According to DFT-r2SCAN, AgZnSi₃As₅ (space group P1) has a density of 4.79 g/cm³, an energy above competing phases of 52 meV/atom and a cohesive energy of 3.39 eV/atom. At the DFT-HSE06 level, PbHfS₃ (space group Pnma) shows a theoretical band gap of 2.01 eV. At the r2SCAN+rVV10 level, K2LiYBi2 (space group Ibam) shows a formation energy of -0.74 eV per atom. According to r2SCAN+U, VO₂(M) has a density of 4.65 g/cm³ and an energy above competing phases of -8 meV/atom. Experimentally, it has a density of 4.65 g/cm³ (monoclinic, X-ray density). At the DFT-PBE level, D019 Fe3Ge (space group P63/mmc) shows a net magnetic moment of 1.60 μB per atom. In the lab, it shows a saturation moment per atom of 1.43 μB (Ni3Sn type). At the DFT-r2SCAN level, Be3B2O6 (space group P31m) shows a density of 3.04 g/cm³ and a cohesive energy of 6.51 eV/atom. At the DFT-r2SCAN level, Ni₂AuSn₂Sb₂ (space group R3̄m) shows a net magnetic moment of 0.00 μB per atom. At the DFT-PBEsol level, K₂CoSe₂ (space group Immm) shows a density of 3.90 g/cm³ and a states at Fermi level of 0.29 per eV per atom. According to DFT-r2SCAN, Eu₂IrSn (space group R3m) has a largest atomic moment of 6.87 μB, a magnetisation of 1.57 T, a size of the spin polarisation at Fermi level of 27 % and a lead of parallel spins over the best other order of 2 meV per magnetic atom. According to rev-vdW-DF2, Mg2ZrBr6 (space group P3m1) (species: ZrBr4, start: crystal) has a mass that the first step gives off as ZrBr4 of 29.9 %. According to r2SCAN+rVV10, ZrNb₆C (space group I4/mmm) has a formation energy of -0.22 eV per atom. According to DFT-r2SCAN, Ti₂CuAl₅ (space group P4/mmm) has a density of 4.08 g/cm³, an energy above competing phases of -15 meV/atom, a cohesive energy of 4.34 eV/atom and a states at Fermi level of 0.33 per eV per atom.